{"formula": "SnGe3Si6", "sg": "I-4m2", "xc": "LDA (VWN)", "remark": "doubtful: the gap is so narrow that the bands may be inverted", "directionally averaged hole effective mass (harmonic mean) [m_0]": 0.146}
{"formula": "O6 Pb1 Si1 Te1", "sg": "#149", "xc": "DFT (PBEsol)", "directionally averaged hole effective mass (harmonic mean) [m_0]": 0.653, "G_Hill [GPa]": 57.10, "polycrystalline Young's modulus (Hill) [GPa]": 147.9, "C11 [GPa]": 269.5, "C12 [GPa]": 115.6}